First-principles data

When Ca2MgAu3Zn4 (P-4m2) is calculated with DFT (r2SCAN), the avg. Bader charge (Ca) is 1.43 e, the avg. Bader charge (Mg) is 1.49 e, the avg. Bader charge (Au) is -1.35 e and the avg. Bader charge (Zn) is -0.08 e.

When FeSb2 (Pnnm) is calculated with DFT (r2SCAN), the unscreened plasma frequency is 1.28 eV, the rms band velocity at the Fermi level is 2.59 ×10⁵ m/s, the interconnect figure of merit ρλ is 88.6 ×10⁻¹⁶ Ω m², the min. plasma freq. is 1.13 eV, the highest plasma frequency ω_p in any direction is 1.53 eV and the product of resistivity and electron mean free path along the most favourable axis is 62.5 ×10⁻¹⁶ Ω m².

When Ta8Al7 (P42/mnm) is calculated with DFT (r2SCAN), the Im ε_inter at ħω = 3 eV is 17 and the Im ε_inter at ħω = 5 eV is 11.

We ran DFT (r2SCAN) on ZrFe6Ga6 (Immm) and found that its B_0 is 137 GPa.